ZrAl [Cmcm], off-center Cl on Zr's site; PBEsol + defect scattering theory (remark: not checked against measurements); orientationally averaged specific residual resistivity (dilute limit): 42.0 μΩ cm per at.%